{"formula": "N₂H₄ adsorbed on the clean Cu₂O(111) surface", "case": "intact molecule, surface coverage 0.81 nm^-2", "xc": "r2SCAN+rVV10", "surface deformation energy [eV]": 0.42, "molecular deformation energy on adsorption [eV]": 0.12, "interaction term of the adsorption energy, with adsorbate and surface in their deformed geometries [eV]": -2.32, "nonlocal correlation contribution to the adsorption energy (dispersion) [eV]": -0.21, "change in zero-point energy upon adsorption [eV]": 0.09, "highest harmonic wavenumber of the adsorbate [cm⁻¹]": 3484}
{"formula": "NH3 adsorbed on amorphous SiO2 with 4.1 F per nm²", "case": "coverage 0.69 per nm², intact", "xc": "r2SCAN+rVV10", "remark": "one small patch, and a learned potential made the glass; the surface is metastable, as it has a lower form", "surface deformation energy [eV]": 1.05, "molecular deformation energy on adsorption [eV]": 0.00, "interaction term of the adsorption energy, with adsorbate and surface in their deformed geometries [eV]": -1.65, "nonlocal correlation contribution to the adsorption energy (dispersion) [eV]": -0.11, "change in zero-point energy upon adsorption [eV]": 0.16, "highest harmonic wavenumber of the adsorbate [cm⁻¹]": 3577}
{"formula": "HfI₄ adsorption complex on clean Ir(111)", "case": "intact molecule, surface coverage 0.98 nm^-2", "xc": "r2SCAN+rVV10", "remark": "partly dissociated, with a bond stretched by over 18%; at best metastable, as a reacted form is lower in r2SCAN+rVV10", "surface deformation energy [eV]": 0.43, "molecular deformation energy on adsorption [eV]": 3.73, "interaction term of the adsorption energy, with adsorbate and surface in their deformed geometries [eV]": -8.35, "nonlocal correlation contribution to the adsorption energy (dispersion) [eV]": -1.37, "change in zero-point energy upon adsorption [eV]": 0.01, "highest harmonic wavenumber of the adsorbate [cm⁻¹]": 216}
{"formula": "HF on the hydroxylated (0001) surface of hexagonal La₂O₃ carrying 10.0 OH groups per nm²", "case": "intact molecule, surface coverage 0.83 nm^-2", "xc": "r2SCAN+rVV10", "remark": "one of several forms of this termination; the surface is metastable, as it has a lower form; at best metastable, as a reacted form is lower in r2SCAN+rVV10", "surface deformation energy [eV]": 0.20, "molecular deformation energy on adsorption [eV]": 0.50, "interaction term of the adsorption energy, with adsorbate and surface in their deformed geometries [eV]": -1.78, "nonlocal correlation contribution to the adsorption energy (dispersion) [eV]": -0.06, "change in zero-point energy upon adsorption [eV]": 0.04, "highest harmonic wavenumber of the adsorbate [cm⁻¹]": 1619}
{"formula": "tBuNH2 adsorbed on bare Ge(100), with buckled dimers (p(2×2))", "case": "intact molecule, surface coverage 0.78 nm^-2", "xc": "r2SCAN+rVV10", "surface deformation energy [eV]": 0.15, "molecular deformation energy on adsorption [eV]": 0.06, "interaction term of the adsorption energy, with adsorbate and surface in their deformed geometries [eV]": -1.76, "nonlocal correlation contribution to the adsorption energy (dispersion) [eV]": -0.37}
{"formula": "AsH₃ adsorbed on Mo(110)-(2×1)-O with 0.5 ML O in threefold hollows", "case": "intact molecule, surface coverage 0.89 nm^-2", "xc": "r2SCAN+rVV10", "remark": "at best metastable, as a reacted form is lower in r2SCAN+rVV10", "surface deformation energy [eV]": 0.17, "molecular deformation energy on adsorption [eV]": 0.10, "interaction term of the adsorption energy, with adsorbate and surface in their deformed geometries [eV]": -1.16, "nonlocal correlation contribution to the adsorption energy (dispersion) [eV]": -0.27, "change in zero-point energy upon adsorption [eV]": 0.07, "highest harmonic wavenumber of the adsorbate [cm⁻¹]": 2259}
{"formula": "Cl₂(ads) on TiN(111) with oxygen termination (1 ML, next nitrogen sites) and an H:O ratio of 1:3 in the terminating layer, H being bound to O", "case": "intact molecule, surface coverage 1.08 nm^-2", "xc": "r2SCAN+rVV10", "remark": "an idealized termination; at best metastable, as a reacted form is lower in r2SCAN+rVV10", "surface deformation energy [eV]": 0.02, "molecular deformation energy on adsorption [eV]": 0.06, "interaction term of the adsorption energy, with adsorbate and surface in their deformed geometries [eV]": -0.57, "nonlocal correlation contribution to the adsorption energy (dispersion) [eV]": -0.15, "change in zero-point energy upon adsorption [eV]": 0.01, "highest harmonic wavenumber of the adsorbate [cm⁻¹]": 392}
{"formula": "SiH₂Cl₂ adsorbed on the clean β-Ga₂O₃(010) surface", "case": "intact molecule, surface coverage 0.73 nm^-2", "xc": "r2SCAN+rVV10", "remark": "the surface is metastable, as it has a lower form; at best metastable, as a reacted form is lower in r2SCAN+rVV10", "surface deformation energy [eV]": 1.71, "molecular deformation energy on adsorption [eV]": 2.98, "interaction term of the adsorption energy, with adsorbate and surface in their deformed geometries [eV]": -6.83, "nonlocal correlation contribution to the adsorption energy (dispersion) [eV]": -0.41, "change in zero-point energy upon adsorption [eV]": 0.06, "highest harmonic wavenumber of the adsorbate [cm⁻¹]": 2326}
{"formula": "NH3 adsorbed on AlN(0001), with three F for every four top Al atoms", "case": "coverage 1.00 per nm², intact", "xc": "r2SCAN+rVV10", "remark": "the slab has an unscreened polarization field; a bond of the surface opens", "surface deformation energy [eV]": 0.69, "molecular deformation energy on adsorption [eV]": 0.02, "interaction term of the adsorption energy, with adsorbate and surface in their deformed geometries [eV]": -3.52, "nonlocal correlation contribution to the adsorption energy (dispersion) [eV]": -0.11, "change in zero-point energy upon adsorption [eV]": 0.15, "highest harmonic wavenumber of the adsorbate [cm⁻¹]": 3469}
{"formula": "MgCp2 adsorbed on hydroxylated α-Al2O3(0001), with 15.3 bridging OH per nm²", "case": "intact molecule, surface coverage 0.73 nm^-2", "xc": "r2SCAN+rVV10", "remark": "partly dissociated, with a bond stretched by over 18%", "surface deformation energy [eV]": 0.85, "molecular deformation energy on adsorption [eV]": 2.71, "interaction term of the adsorption energy, with adsorbate and surface in their deformed geometries [eV]": -4.36, "nonlocal correlation contribution to the adsorption energy (dispersion) [eV]": -0.62}
{"formula": "HNMe2 adsorbed on bare Co(0001)", "case": "coverage 1.19 per nm², intact", "xc": "r2SCAN+rVV10", "surface deformation energy [eV]": 0.15, "molecular deformation energy on adsorption [eV]": 0.03, "interaction term of the adsorption energy, with adsorbate and surface in their deformed geometries [eV]": -1.42, "nonlocal correlation contribution to the adsorption energy (dispersion) [eV]": -0.35}
{"formula": "InMe3 adsorbed on Si(100)-(2×1), with one NH2 and one H on each dimer, and every NH2 on the same side of the row", "case": "intact molecule, surface coverage 0.85 nm^-2", "xc": "r2SCAN+rVV10", "surface deformation energy [eV]": 0.18, "molecular deformation energy on adsorption [eV]": 0.10, "interaction term of the adsorption energy, with adsorbate and surface in their deformed geometries [eV]": -1.24, "nonlocal correlation contribution to the adsorption energy (dispersion) [eV]": -0.31}
{"formula": "Si₂H₆ adsorbed on unsupported graphene", "case": "intact molecule, surface coverage 0.77 nm^-2", "xc": "r2SCAN+rVV10", "surface deformation energy [eV]": 0.00, "molecular deformation energy on adsorption [eV]": 0.05, "interaction term of the adsorption energy, with adsorbate and surface in their deformed geometries [eV]": -0.33, "nonlocal correlation contribution to the adsorption energy (dispersion) [eV]": -0.21}
{"formula": "AlMe2Cl adsorbed on a free monolayer of WS2", "case": "intact molecule, surface coverage 0.72 nm^-2", "xc": "r2SCAN+rVV10", "surface deformation energy [eV]": 0.01, "molecular deformation energy on adsorption [eV]": 0.13, "interaction term of the adsorption energy, with adsorbate and surface in their deformed geometries [eV]": -0.69, "nonlocal correlation contribution to the adsorption energy (dispersion) [eV]": -0.35}
{"formula": "adsorbed PH₃ on a hydroxylated wurtzite ZnO(101̄0) slab with 3.0 terminal OH, 3.0 bridging OH and 3.0 H₂O per square nanometre", "case": "intact molecule, surface coverage 0.75 nm^-2", "xc": "r2SCAN+rVV10", "surface deformation energy [eV]": 0.02, "molecular deformation energy on adsorption [eV]": 0.00, "interaction term of the adsorption energy, with adsorbate and surface in their deformed geometries [eV]": -0.36, "nonlocal correlation contribution to the adsorption energy (dispersion) [eV]": -0.16, "change in zero-point energy upon adsorption [eV]": 0.04, "highest harmonic wavenumber of the adsorbate [cm⁻¹]": 2428}
{"formula": "RuCp2 adsorbed on bare amorphous InGaZnO4", "case": "intact molecule, surface coverage 0.86 nm^-2", "xc": "r2SCAN+rVV10", "remark": "one small patch, and a learned potential made the glass; a bond of the surface opens", "surface deformation energy [eV]": 0.83, "molecular deformation energy on adsorption [eV]": 0.36, "interaction term of the adsorption energy, with adsorbate and surface in their deformed geometries [eV]": -2.99, "nonlocal correlation contribution to the adsorption energy (dispersion) [eV]": -0.62}